Simulation summary

Formula  System  Method  A_iso(¹³C) [MHz]  Dipolar ¹³C hyperfine coupling constant T (A∥ = a_iso + 2T) [MHz]  ∫(ρ↑ − ρ↓) dV over the atom's Voronoi cell [electrons]
4H-SiC  boron atom occupying a carbon lattice site neighboring fluorine at an interstitial site, 4H polytype, charge +1, spin 1/2, on the quasi-cubic site of C, about Cs symmetry, nucleus: C with 4 Si at 1.84 to 1.91 Å, 2.92 Å from the atom with the most spin  PBEsol on HSE06 geometries  18.4  10.0  0.095